Calculated properties

Crystal  Case  Functional  Remark  Result
H/Ru(0001) (1 ML, fcc hollow)  C atom (in C9H24NO3Si, which has no bond to the surface; bonded to 2 H, O and C; 4.1 Å above the adsorbate-free surface's top heavy atom; one of 2 alike) of reacted (3-aminopropyl)triethoxysilane (turned into C9H24NO3Si (with H from the slab, with no bond to the surface)), areal coverage of 0.63 per square nanometer  PBEsol ΔSCF on r2SCAN+rVV10 geometries  its lab check passed, but had no case like this; other products may be lower; the hole is probably overscreened in this small cell  C 1s binding energy (referenced to the Fermi level, calibrated to one measured line) 287.09 eV
hydroxylated m-ZrO2(-111) slab with 4.5 bridge-bonded OH per nm² of surface  C atom (in C7H12HfNO; bonded to 3 H and N; one of 2 alike) of the adsorbed product of the step O-Hf(C5H5)(NMe2)2* + H2O → O-Hf(C5H5)(NMe2)(OH)* + HNMe2 (earlier: HfCp(NMe2)3 binds at O-H and loses NMe2 as HNMe2), areal coverage of 0.75 per square nanometer  r2SCAN ΔSCF on r2SCAN+rVV10 geometries  its lab check passed, but had no case like this; the product may have lower forms  EB(C 1s) (adsorbate-free surface E_vac = 0, calibrated to one experimental line) 290.21 eV
(101) face of alpha-cristobalite SiO2 carrying 4.9 hydroxyls per square nanometre as single silanols  C atom (in C2H5Al; bonded to 3 H and Al) of the adsorbed product of the step O-AlMe2* + H → O-AlMe(CH2)* + H2 (earlier: AlMe3 monomer binds at O-H and loses Me as CH4), areal coverage of 0.61 per square nanometer  PBEsol ΔSCF on r2SCAN+rVV10 geometries  its lab check passed, but had no case like this; the product may have lower forms  EB(C 1s) (adsorbate-free surface E_vac = 0, calibrated to one experimental line) 289.27 eV
hydroxylated monoclinic HfO2(-111) surface (2.3 terminal OH/nm², 2.3 bridging OH/nm²)  C atom (in C3H9Si; bonded to 3 H and Si; one of 3 alike) of the adsorbed product of the step O-H* + SiMe3(NMe2) → O-SiMe3* + HNMe2, areal coverage of 0.76 per square nanometer  HSE06 ΔSCF on r2SCAN+rVV10 geometries  its lab check passed, but had no case like this; the product may have lower forms  EB(C 1s) (adsorbate-free surface E_vac = 0, calibrated to one experimental line) 289.34 eV
Cl/Si(100)-(2×1) (1 ML, one Cl per dimer atom)  C atom (in CH3AlCl; bonded to 3 H and Al) of reacted AlMe2Cl (split into CH3AlCl2 (with Cl from the slab, with no bond to the surface) and CH3 (on Si)), areal coverage of 0.85 per square nanometer  r2SCAN ΔSCF on r2SCAN+rVV10 geometries  its lab check passed, but had no case like this; other products may be lower  EB(C 1s) (adsorbate-free surface E_vac = 0, calibrated to one experimental line) 289.04 eV
NH2/NH-terminated β-Si3N4(0001) with 6.0 NH2 nm⁻² and 6.0 NH nm⁻²  C atom (in C6O6W; bonded to O and W, and to N of the surface) of reacted W(CO)6 (turned into C6H2NO6W (with NH2 from the slab, on Si)), areal coverage of 0.67 per square nanometer  HSE06 ΔSCF on r2SCAN+rVV10 geometries  its lab check passed, but had no case like this; other products may be lower; less sure, as electrons probably drifted into a level that the hole pulls down  EB(C 1s) (adsorbate-free surface E_vac = 0, calibrated to one experimental line) 291.16 eV
Ir(111)-(2×2)-O (θ = 1/4, fcc sites)  C atom (bonded to H and 2 C, and to Ir of the surface) of intact adsorbed hexafluoroacetylacetone (enol), areal coverage of 0.98 per square nanometer  r2SCAN ΔSCF on r2SCAN+rVV10 geometries  its lab check passed, but had no case like this; a bond of the surface opens  C 1s binding energy (referenced to the Fermi level, calibrated to one measured line) 283.99 eV
amorphous InGaZnO4 with 6.9 OH groups/nm²  C atom (bonded to H and 2 C, and to Ga of the surface) of intact adsorbed InCp, areal coverage of 0.86 per square nanometer  HSE06 ΔSCF on r2SCAN+rVV10 geometries  its lab check passed, but had no case like this; one small patch, and a learned potential made the glass; the surface is metastable, as it has a lower form; partly dissociated, with a bond stretched by over 18%  EB(C 1s) (adsorbate-free surface E_vac = 0, calibrated to one experimental line) 288.66 eV
clean Si-Co-Si trilayer-terminated CoSi2(111)  C atom (bonded to H, 2 C and Pt; one of 3 alike) of intact adsorbed Pt(MeCp)Me3, areal coverage of 0.91 per square nanometer  r2SCAN ΔSCF on r2SCAN+rVV10 geometries  its lab check passed, but had no case like this  C 1s binding energy (referenced to the Fermi level, calibrated to one measured line) 284.59 eV
Mo(110), with half a layer of O in threefold hollows (2×1)  C atom (bonded to 3 H and N; one of 8 alike) of intact adsorbed Hf(NMe2)4, coverage 0.89 per nm²  r2SCAN ΔSCF on r2SCAN+rVV10 geometries  its lab check passed, but had no case like this; partly dissociated, with a bond stretched by over 18%; at best metastable, as a reacted form is lower; the hole is probably overscreened in this small cell; a charge-transfer final state, so the main line may lie higher  C 1s binding energy (referenced to the Fermi level, calibrated to one measured line) 286.19 eV
hydroxylated α-Al2O3(0001), with 15.3 bridging OH per nm²  C atom (bonded to 3 H and C; one of 4 alike) of intact adsorbed Hf(OEt)4, coverage 0.73 per nm²  r2SCAN ΔSCF on r2SCAN+rVV10 geometries  its lab check passed, but had no case like this  EB(C 1s) (adsorbate-free surface E_vac = 0, calibrated to one experimental line) 289.54 eV
gaseous 1,4-di-tert-butyl-1,4-diazabutadiene (tBu-dad)  C atom (bonded to N and 3 C; one of 2 alike), isolated molecular species  r2SCAN ΔSCF on r2SCAN+rVV10 geometries  -  C 1s core ionization energy (vacuum-level reference, calibrated using one measured peak) 291.27 eV; C 1s core-level shift with respect to C bound to 4 H atoms in gaseous CH4 0.43 eV; initial-state contribution to the C 1s core-level shift relative to C bonded to 4 H in gas-phase CH4 1.77 eV; screening term in ΔEB(C 1s) relative to C bound to 4 H in CH4(g) -1.34 eV
gaseous (2,4-dimethylpentadienyl)(ethylcyclopentadienyl)ruthenium (Ru(EtCp)(dmpd))  C atom (bonded to H, 2 C and Ru; C-C 1.43 Å, C-Ru 2.22 Å; one of 2 alike), isolated molecular species  RPBE ΔSCF on r2SCAN+rVV10 geometries  its lab check passed, but lacked some of these elements  C 1s core ionization energy (vacuum-level reference, calibrated using one measured peak) 289.72 eV; C 1s core-level shift with respect to C bound to 4 H atoms in gaseous CH4 -1.12 eV
bare TiN(100)  C atom (bonded to O and Mo; one of 5 alike) of intact adsorbed Mo(CO)6, coverage 0.86 per nm²  RPBE ΔSCF on r2SCAN+rVV10 geometries  its lab check passed, but had no case like this; a charge-transfer final state, so the main line may lie higher  C 1s binding energy (referenced to the Fermi level, calibrated to one measured line) 286.32 eV